Calculated properties

Sn2TeSe6 in C2/m, sheet, 1 layer | HSE06+D3 | calculated band gap: 1.1 eV